Simulation summary

| Crystal | Space group | System | Functional | Result | experiment |
|---|---|---|---|---|---|
| Zn2PI | Cm | - | GGA-PBE | ρ 5.204 g/cm³; average nearest-neighbor distance 2.543 Å; length of lattice vector a 6.829 Å; unit-cell parameter b 3.903 Å; unit-cell edge length c 6.918 Å; angle between the a and c axes of the conventional cell 92.82 degrees | - |
| HfAlC2 | P4/mmm | - | GGA-PBEsol | ρ 8.445 g/cm³; average nearest-neighbor distance 2.220 Å; length of lattice vector a 3.188 Å; unit-cell edge length c 4.440 Å; average distance from the Al site to its 6 nearest neighbors 2.243 Å | - |
| AsIn3O6 | R3 | - | GGA-PBEsol | ρ 6.723 g/cm³; average nearest-neighbor distance 2.137 Å; length of lattice vector a 5.515 Å; unit-cell edge length c 14.50 Å; average distance from the As site to its 6 nearest neighbors 2.162 Å | - |
| HfO2 | P6_222 | - | r²SCAN | ρ 4.785 g/cm³; average nearest-neighbor distance 1.937 Å; length of lattice vector a 6.130 Å; unit-cell edge length c 6.734 Å; shortest interatomic distance involving Hf 1.937 Å | HfO2 (phase not stated): density = 10.108 g/cm³ (X-ray diffraction) |
| cubic SrVO3 | Pm-3m | +2.4% biaxial strain in the (110) plane | GGA-PBEsol | ρ 5.402 g/cm³; average nearest-neighbor distance 2.072 Å; minimum distance from O to its nearest neighbors 1.917 Å; maximum first-shell bond length around oxygen 1.953 Å; lattice strain Δd/d_0 of the (110) planes -1.498 % | - |
| ordered Sc0.5Ga0.5N | C2 | - | GGA-PBE | ρ 5.542 g/cm³; average nearest-neighbor distance 2.142 Å; length of lattice vector a 5.433 Å; unit-cell parameter b 9.265 Å; unit-cell edge length c 5.432 Å; angle between the a and c axes of the conventional cell 110.2 degrees | - |
| YScInN3 | C2/m | - | r²SCAN | ρ 6.204 g/cm³; average nearest-neighbor distance 2.289 Å; length of lattice vector a 11.08 Å; unit-cell parameter b 3.340 Å; unit-cell edge length c 9.323 Å; angle between the a and c axes of the conventional cell 115.5 degrees | - |
| NbO2 | R-3m | - | PBE+D3(BJ) | ρ 5.882 g/cm³; average nearest-neighbor distance 2.071 Å; length of lattice vector a 3.110 Å; unit-cell edge length c 12.63 Å; average distance from the O site to its 3 nearest neighbors 2.071 Å | NbO2 (tetragonal, I41/a): density = 5.9 g/cm³ (theoretical density) |
| SrAl2ZrO6 | P4/mmm | - | GGA-PBEsol | ρ 5.467 g/cm³; average nearest-neighbor distance 1.978 Å; length of lattice vector a 3.679 Å; unit-cell edge length c 7.378 Å; average distance from the Sr site to its 12 nearest neighbors 2.719 Å | - |
| NbMoS2Se2 | P3m1 | - | PBE+D3(BJ) | ρ 5.917 g/cm³; average nearest-neighbor distance 2.476 Å; length of lattice vector a 3.288 Å; unit-cell edge length c 12.32 Å; average distance from the Nb site to its 6 nearest neighbors 2.516 Å | - |
| CaCdFe4O8 | R3m | - | GGA-PBE | ρ 5.023 g/cm³; average nearest-neighbor distance 1.990 Å; length of lattice vector a 6.033 Å; unit-cell edge length c 15.85 Å; average distance from the Cd site to its 4 nearest neighbors 2.157 Å | - |
| Li5NbO5 | C2/m | - | GGA-PBEsol | ρ 3.261 g/cm³; average nearest-neighbor distance 1.958 Å; length of lattice vector a 9.645 Å; unit-cell parameter b 4.006 Å; unit-cell edge length c 5.777 Å; angle between the a and c axes of the conventional cell 108.7 degrees | - |
| Y2PTe2S | P-3m1 | - | r²SCAN | ρ 5.558 g/cm³; average nearest-neighbor distance 2.814 Å; length of lattice vector a 3.956 Å; unit-cell edge length c 10.94 Å; average distance from the P site to its 6 nearest neighbors 2.905 Å | - |
| HfCo2PtSi4 | Pm | - | GGA-PBE | ρ 9.005 g/cm³; average nearest-neighbor distance 2.374 Å; length of lattice vector a 5.998 Å; unit-cell parameter b 3.002 Å; unit-cell edge length c 6.358 Å; angle between the a and c axes of the conventional cell 103.5 degrees | - |
| TiSiO4 | F-43m | - | GGA-PBEsol | ρ 1.883 g/cm³; average nearest-neighbor distance 1.654 Å; length of lattice vector a 7.904 Å; average distance from the Ti site to its 4 nearest neighbors 1.797 Å | - |
| Sn | Ia-3 | - | r²SCAN | ρ 6.117 g/cm³; average nearest-neighbor distance 2.840 Å; length of lattice vector a 8.019 Å; shortest interatomic distance involving Sn 2.840 Å | Sn (white tin, I41/amd): density = 7.29 g/cm³ (288 K) |
| Ni4Co4CN | P4/mmm | - | GGA-PBEsol | ρ 8.232 g/cm³; average nearest-neighbor distance 1.986 Å; length of lattice vector a 3.682 Å; unit-cell edge length c 7.387 Å; average distance from the Ni site to its 2 nearest neighbors 1.844 Å | - |
| ordered Sc0.5Al0.25In0.25N | Pmm2 | - | GGA-PBEsol | ρ 5.471 g/cm³; average nearest-neighbor distance 2.168 Å; length of lattice vector a 3.138 Å; unit-cell parameter b 4.472 Å; unit-cell edge length c 6.224 Å; average distance from the Al site to its 6 nearest neighbors 2.170 Å | - |
| BaSrAs | Imm2 | - | GGA-PBE | ρ 4.549 g/cm³; average nearest-neighbor distance 3.262 Å; length of lattice vector a 4.973 Å; unit-cell parameter b 5.042 Å; unit-cell edge length c 17.46 Å; average distance from the As site to its 9 nearest neighbors 3.496 Å | - |
| MgAg3 | P6_3/mmc | - | GGA-PBE | ρ 8.025 g/cm³; average nearest-neighbor distance 2.936 Å; length of lattice vector a 5.875 Å; unit-cell edge length c 4.817 Å; average distance from the Ag site to its 12 nearest neighbors 2.942 Å | - |
| ordered Sc0.75In0.25N | Pm-3m | (001)-plane biaxial strain: -1.6% | GGA-PBE | ρ 5.425 g/cm³; average nearest-neighbor distance 2.249 Å; minimum distance from Sc to its nearest neighbors 2.249 Å; maximum first-shell bond length around scandium 2.312 Å; lattice strain Δd/d_0 of the (001) planes 1.144 % | - |
| 2H-MoTe2 | - | - | rev-vdW-DF2 | ρ 7.666 g/cm³; average nearest-neighbor distance 2.731 Å; length of lattice vector a 3.534 Å; unit-cell edge length c 14.07 Å; shortest interatomic distance involving Mo 2.731 Å | density = 7.7 g/cm³ (hexagonal, 298 K), a = 3.517 Å (trigonal prismatic coordination) |
| ZrOS | P213 | +1.5% biaxial strain in the (001) plane | GGA-PBEsol | ρ 4.977 g/cm³; average nearest-neighbor distance 2.245 Å; minimum distance from O to its nearest neighbors 2.078 Å; maximum first-shell bond length around oxygen 2.092 Å; lattice strain Δd/d_0 of the (001) planes -1.530 % | unstrained ZrOS (cubic, P213): density = 4.87 g/cm³ |
| SnO2 | C2/c | - | r²SCAN | ρ 5.152 g/cm³; average nearest-neighbor distance 1.966 Å; length of lattice vector a 9.811 Å; unit-cell parameter b 5.531 Å; unit-cell edge length c 7.319 Å; angle between the a and c axes of the conventional cell 102.0 degrees | SnO2 (tetragonal, P42/mnm): density = 6950 kg/m³ (293 K) |
| zinc blende RuN | - | - | GGA-PBEsol | ρ 8.387 g/cm³; average nearest-neighbor distance 1.949 Å; length of lattice vector a 4.500 Å; average distance from the Ru site to its 4 nearest neighbors 1.949 Å | - |
| Hf3SiO4 | Imm2 | - | GGA-PBEsol | ρ 10.75 g/cm³; average nearest-neighbor distance 2.196 Å; length of lattice vector a 2.920 Å; unit-cell parameter b 12.58 Å; unit-cell edge length c 5.280 Å; average first-shell bond length around the Hf site 2.202 Å | - |
| SbBN2 | P-6m2 | - | rev-vdW-DF2 | ρ 4.827 g/cm³; average nearest-neighbor distance 1.966 Å; length of lattice vector a 3.406 Å; unit-cell edge length c 5.500 Å; average distance from the Sb site to its 3 nearest neighbors 1.966 Å | - |
| BeAu4O6 | R-3m | - | GGA-PBE | ρ 8.848 g/cm³; average nearest-neighbor distance 1.987 Å; length of lattice vector a 6.821 Å; average first-shell bond length around the Au site 2.216 Å | - |
| ZrZn3 | Pm-3m | - | GGA-PBEsol | ρ 7.416 g/cm³; average nearest-neighbor distance 2.834 Å; length of lattice vector a 4.007 Å; average distance from the Zn site to its 12 nearest neighbors 2.834 Å | - |
| L12 TiNi3 | Pm-3m | - | GGA-PBEsol | ρ 8.257 g/cm³; average nearest-neighbor distance 2.516 Å; length of lattice vector a 3.558 Å; average distance from the Ti site to its 12 nearest neighbors 2.516 Å | - |
| Ba3Ti2ZrO9 | Amm2 | - | GGA-PBE | ρ 5.939 g/cm³; average nearest-neighbor distance 2.134 Å; length of lattice vector a 4.095 Å; unit-cell parameter b 17.42 Å; unit-cell edge length c 5.826 Å; average distance from the Zr site to its 6 nearest neighbors 2.105 Å | - |
| CoMn | R-3m | - | GGA-PBEsol | ρ 9.393 g/cm³; average nearest-neighbor distance 2.415 Å; length of lattice vector a 2.415 Å; unit-cell edge length c 11.96 Å; average distance from the Mn site to its 12 nearest neighbors 2.424 Å | - |